Computed values

Task: estimate the HSE06@PBE result for CdMgBr2I2 (Pmm2) (+1.2% shear strain between [010] and [001]).
Answer: computed band gap 3.19 eV

Task: estimate the DFT-HSE06 result for GaCu2InO4 (P-3m1).
Answer: computed band gap 1.70 eV

Task: estimate the GW (G0W0@PBE) result for GeTiO4 (Cmmm).
Answer: computed band gap 2.85 eV

Task: estimate the DFT-HSE06 result for cadmoselite (cadmium selenide).
Answer: computed band gap 1.64 eV
Measurements on it find a band gap of 1.74 eV (300 K).